Calculated properties

| compound | symmetry | case | theory | result |
|---|---|---|---|---|
| WTe<sub>7</sub>S<sub>8</sub>O<sub>32</sub> | #1 | - | r2SCAN | density 4.06 g/cm3; E<sub>compound</sub> − E<sub>competing</sub> phases 124 meV atom⁻¹; cohesive energy (E<sub>coh</sub>) 3.99 eV per atom |
| AgB<sub>3</sub>O<sub>5</sub> | #33 | - | r2SCAN | density 4.39 g/cm3; E<sub>compound</sub> − E<sub>competing</sub> phases 7 meV atom⁻¹; cohesive energy (E<sub>coh</sub>) 6.14 eV per atom |
| Mg<sub>2</sub>Al<sub>2</sub>S<sub>5</sub> | #164 | - | r2SCAN | density 2.40 g/cm3; E<sub>compound</sub> − E<sub>competing</sub> phases 22 meV atom⁻¹; cohesive energy (E<sub>coh</sub>) 4.25 eV per atom |
| HfZr<sub>3</sub>O | #146 | - | r²SCAN+rVV10 | density 8.30 g/cm3; E<sub>compound</sub> − E<sub>competing</sub> phases 3 meV atom⁻¹; cohesive energy (E<sub>coh</sub>) 6.74 eV per atom; D(E<sub>F</sub>) 0.30 per eV per atom |
| AlIrO<sub>4</sub> | #65 | - | r2SCAN | density 7.96 g/cm3; E<sub>compound</sub> − E<sub>competing</sub> phases 41 meV atom⁻¹; cohesive energy (E<sub>coh</sub>) 5.52 eV per atom; D(E<sub>F</sub>) 0.03 per eV per atom |
| AlSi<sub>31</sub>C<sub>32</sub> | #215 | no spin | r2SCAN | density 3.21 g/cm3; cohesive energy (E<sub>coh</sub>) 6.39 eV per atom; D(E<sub>F</sub>) 0.149 per eV per atom |
| AcVO<sub>3</sub> | #221 | - | r²SCAN+rVV10 | density 8.79 g/cm3; E<sub>compound</sub> − E<sub>competing</sub> phases 5 meV atom⁻¹; cohesive energy (E<sub>coh</sub>) 6.82 eV per atom; D(E<sub>F</sub>) 0.21 per eV per atom |
| Au<sub>2</sub>TiAl | #225 | - | PBEsol | density 12.01 g/cm3; E<sub>compound</sub> − E<sub>competing</sub> phases 21 meV atom⁻¹; D(E<sub>F</sub>) 0.54 per eV per atom |
| Cu<sub>2</sub>NiO<sub>2</sub> | #15 | - | r2SCAN | density 5.84 g/cm3; E<sub>compound</sub> − E<sub>competing</sub> phases 157 meV atom⁻¹; cohesive energy (E<sub>coh</sub>) 4.24 eV per atom |
| La<sub>3</sub>Ta<sub>2</sub>N<sub>6</sub> | #139 | - | r2SCAN | density 8.57 g/cm3; E<sub>compound</sub> − E<sub>competing</sub> phases -150 meV atom⁻¹; cohesive energy (E<sub>coh</sub>) 6.77 eV per atom; D(E<sub>F</sub>) 0.16 per eV per atom |
| YPd2Zn9 | I41/amd | - | r2SCAN | density 7.94 g/cm3; E<sub>compound</sub> − E<sub>competing</sub> phases 18 meV atom⁻¹; cohesive energy (E<sub>coh</sub>) 2.51 eV per atom; D(E<sub>F</sub>) 0.44 per eV per atom |
| RaNb<sub>2</sub>O<sub>6</sub> | #55 | - | r2SCAN | density 6.57 g/cm3; E<sub>compound</sub> − E<sub>competing</sub> phases 5 meV atom⁻¹; cohesive energy (E<sub>coh</sub>) 6.57 eV per atom |
| AgCdAlTe<sub>3</sub> | #9 | - | r²SCAN+rVV10 | density 5.51 g/cm3; E<sub>compound</sub> − E<sub>competing</sub> phases 13 meV atom⁻¹; cohesive energy (E<sub>coh</sub>) 3.05 eV per atom |
| CaSc<sub>2</sub>Cu<sub>9</sub> | #166 | - | r2SCAN | density 6.62 g/cm3; E<sub>compound</sub> − E<sub>competing</sub> phases 22 meV atom⁻¹; cohesive energy (E<sub>coh</sub>) 3.93 eV per atom; D(E<sub>F</sub>) 0.65 per eV per atom |
| Mn<sub>5</sub>Co<sub>6</sub>Al | #164 | - | r2SCAN | density 7.95 g/cm3; E<sub>compound</sub> − E<sub>competing</sub> phases 52 meV atom⁻¹; cohesive energy (E<sub>coh</sub>) 4.20 eV per atom; D(E<sub>F</sub>) 0.54 per eV per atom |
| B19 MoIr | Pmma | - | revTPSS | density 16.45 g/cm3; D(E<sub>F</sub>) 0.67 per eV per atom |